Simulation summary

Formula & Case & Functional & Shortest distance from the molecule's I to an inhibitor's O [Å] & Height of the precursor's Hf above the undisturbed layer's top heavy atom [Å] & Net Bader charge of the adsorbed molecule [e] \\
\hline
bare Cu(111) & HfI4 adsorbed on a full inhibitor layer of acetic acid (bound by AcOH → C2H3O2* + ½ H2; 6.7 per nm²), less one molecule per cell,, 1.48 nm² cell & r²SCAN+rVV10 & 3.20 & 2.4 & 0.06 \\